crystal	space group	system	functional	remark	isotropic ²⁷Al HFCC [MHz]	b(²⁷Al) = (A<sub>∥</sub> − A<sub>iso</sub>)/2 [MHz]
AlN	-	O<sub>N</sub>-C<sub>N</sub> associate, charge +1, spin 1/2, about C1 symmetry, nucleus: Al with 2 N at 1.86 to 1.87 Å, 1 C at 1.91 Å and 1 O at 1.96 Å, 1.91 Å from the atom with the most spin	DD-PBE0 on HSE06 geometries	the isotropic part lacks core polarization	-32.8	0.71
alpha-Al<sub>2</sub>O<sub>3</sub>	R-3c, #167	F<sub>O</sub>-F<sub>O</sub> associate, charge -1, spin 1/2, about C1 symmetry, nucleus: Al with 5 O at 1.84 to 2.06 Å, 2.61 Å from the atom with the most spin	PBEsol on HSE06 geometries	this charge is never the stable one; the isotropic part lacks core polarization	552	19.5